Calculated properties

| compound | space group | method | result |
|---|---|---|---|
| GeO2N | Pm, No. 6 | r2SCAN and r2SCAN+rVV10 | static k value 4.8 |
| Ba2Cu(PO4)2 | C2/m | r2SCAN meta-GGA | mean on-site interatomic force constant (IFC) for Ba 105 N/m; mean on-site interatomic force constant (IFC) for Cu 226 N/m; mean on-site interatomic force constant (IFC) for P 991 N/m; mean on-site interatomic force constant (IFC) for O 319 N/m |